DFT results

Q: What does r²SCAN give for Cl_O (site 4 of 6) in magnesium monoxide (MgO) [P3m1] (1 out of 24)?
A: The cell parameter a is 3.299 Å, the lattice constant c is 15.62 Å, the doped-site bond distance d_avg, averaged over the 4 nearest neighbours is 2.382 Å and the per-atom volume change ΔV/V_0 is 3.511 %.

Q: What does r²SCAN+SOC give for tetragonal yttrium disilicide?
A: The mean density of states in a window of roughly ±0.4 eV centred on E_F is 0.409 states/eV per atom.

Task: estimate the LDA result for Sb_Se (site 1 of 5) in ordered GeS0.125Se0.875 [Cm] (1 out of 14) (remark: doubtful: it includes the strain energy of another functional's geometry).
Answer: substitution energy E_sub 1.40 eV

Task: estimate the r²SCAN+D3(BJ)-ATM result for the (110) surface of TiTaNb2N4 [P4mm] (8.6 Å film).
Answer: E_vac − E_F 2.86 eV

Q: What does PBEsol give for the (11-20) surface of CaAgF3 [R3c] (8.9 Å film)?
A: The VBM depth below vacuum is 5.81 eV.

Q: What does LDA give for the (010) facet of intermetallic ZrCuSn [Pnma] (d_slab = 6.5 Å)?
A: The E_vac − E_F is 4.20 eV.

Q: What does vdW-DF2 give for NaAuBr2 [R-3m] (remark: doubtful)?
A: The hole effective mass m_h* harmonically averaged over directions is 1.600 m_0.

Task: estimate the HSE06+D3 result for a two-dimensional structure of stannic sulfide (SnS2) [R-3m] (2 ML).
Answer: computed energy gap 2.45 eV
When SnS2 (P-3m1) is measured, the band gap is 2.27 eV (monolayer).